Computed values

amorphous InGaZnO4 with a low mass density of 5.24 g cm⁻³, O atom (of a hydroxyl; neighbours Ga at 1.88 Å (which has 4 O), In at 2.17 Å (5 O); H at 0.977 Å; 0.98 Å from the defect) at interstitial H (charge +1; as a hydroxyl; nearest metals Ga at 2.3 Å, Zn at 2.5 Å, In at 2.6 Å, Ga at 2.8 Å and Zn at 3.4 Å) / r²SCAN with half a core hole (remark: such values missed their lab check; a learned potential made the glass; includes a lasting rearrangement of the glass) / O K-edge absorption onset shift relative to the same atom without the defect 2.00 eV / centre-of-gravity shift of the O K-edge absorption spectrum with respect to the same atom in the defect-free cell 1.37 eV